DFT results

With rev-vdW-DF2//r2SCAN+rVV10, we obtain for the etch reaction ScF3(s) + CH3OH(g) → ScF2(OCH3)(g) + HF(g) of bulk ScF3 crystal [Pm-3m] (remark: only r2SCAN+rVV10 has a lab check's verdict) an overall ΔE per removed atom of 3.73 eV.
With rev-vdW-DF2//r2SCAN+rVV10, we obtain for the reaction Ni* + 2 Cl* + HCOOH(g) → Ni vacancy + NiCl(HCOO)(g) + HCl(g) at a top Ni atom (originally bonded to 5 Cl) on NiCl2(10-14) (1.44 nm² cell) (remark: r2SCAN+rVV10 missed its lab check on which materials etch) an overall ΔE per removed atom of 3.18 eV.
Calculations on the etch reaction ZnO(s) + 2 HCl(g) + 2 PMe3(g) → ZnCl2(PMe3)2(g) + H2O(g) of bulk ZnO crystal [P63mc] with r2SCAN+rVV10 yield an overall ΔE per removed atom of -2.13 eV.
With HSE06-D3(BJ)//r2SCAN+rVV10, we obtain for the reaction Hf* + 4 F* + 3 HNMe2(g) → Hf vacancy + HfF(NMe2)3(g) + 3 HF(g) at a top Hf atom (originally bonded to already come out onto the surface, 6.3 Å from its site, and has 6 F) on fluorinated monoclinic HfO2(-111), with 18.3 F per nm² (in a rebuilt form of the surface, 1.31 nm² cell) (remark: r2SCAN+rVV10 missed its lab check on which materials etch; the surface has many rebuilt forms, and lower ones may exist; the surface is metastable, as it has a lower form) an overall ΔE per removed atom of 5.91 eV.
Calculations on the reaction Al* + 3 HCl(g) + CO(g) → Al vacancy holding 3 H + AlCl3(CO)(g) at a top Al atom (originally bonded to 3 O) on uncovered amorphous Al2O3 surface (1.11 nm² surface cell) with ωB97M-V//r2SCAN+rVV10 (remark: not checked against measurements; one patch of a glass that a learned potential made) yield an overall ΔE per removed atom of -2.43 eV.
Calculations on the reaction Al* + 3 F* + Ga(NMe2)3(g) → Al vacancy + AlF2(NMe2)(g) + GaF(NMe2)2(g) at a top Al atom (originally bonded to 5 F) on amorphous form of AlF3 (1.39 nm² surface cell) with rev-vdW-DF2//r2SCAN+rVV10 (remark: r2SCAN+rVV10 missed its lab check on which materials etch; one site of one small amorphous model) yield an overall ΔE per removed atom of 3.84 eV.
Calculations on the reaction La* + 3 F* + 2 HI(g) → La vacancy + LaFI2(g) + 2 HF(g) at a top La atom (originally bonded to 9 F) on LaF3(0001) facet (1.33 nm² surface cell) with r2SCAN+rVV10 (remark: this method missed its lab check on which materials etch) yield an overall ΔE per removed atom of 6.36 eV.
Calculations on the etch reaction LaCl3(s) + Hacac(g) → LaCl2(acac)(g) + HCl(g) of bulk LaCl3 crystal [P63/m] with rev-vdW-DF2//r2SCAN+rVV10 (remark: only r2SCAN+rVV10 has a lab check's verdict) yield an overall ΔE per removed atom of 2.58 eV.
Calculations on the reaction Hf* + 4 F* + HBr(g) → Hf vacancy + HfF3Br(g) + HF(g) at a top Hf atom (originally bonded to already come out onto the surface, 6.3 Å from its site, and has 6 F) on F-covered monoclinic HfO2(-111), 18.3 F atoms/nm² (on a reconstructed surface, cell area 1.31 nm²) with r2SCAN+rVV10 (remark: this method missed its lab check on which materials etch; the surface has many rebuilt forms, and lower ones may exist; the surface is metastable, as it has a lower form) yield an overall ΔE per removed atom of 3.03 eV.
With r2SCAN+rVV10, we obtain for the reaction Ga* + 3 F* + 2 HCl(g) → Ga vacancy + GaFCl2(g) + 2 HF(g) at a top Ga atom (originally bonded to 5 F) on GaF3(01-12) surface at its five-coordinated site (2.01 nm² surface cell) (remark: this method missed its lab check on which materials etch) an overall ΔE per removed atom of 3.96 eV.
Calculations on the reaction Hf* + 4 F* + 4 Hhfac(g) → Hf vacancy + Hf(hfac)4(g) + 4 HF(g) at a top Hf atom (originally bonded to 6 F) on HfF4(100) (1.52 nm² cell) with HSE06-D3(BJ)//r2SCAN+rVV10 (remark: r2SCAN+rVV10 missed its lab check on which materials etch) yield an overall ΔE per removed atom of 2.70 eV.
With HSE06-D3(BJ)//r2SCAN+rVV10, we obtain for the reaction Mg* + 2 Cl* + 2 NMe3(g) → Mg vacancy + MgCl2(NMe3)2(g) at a top Mg atom (originally bonded to 5 Cl) on MgCl2(10-14) (1.56 nm² cell) (remark: not checked against measurements) an overall ΔE per removed atom of 0.86 eV.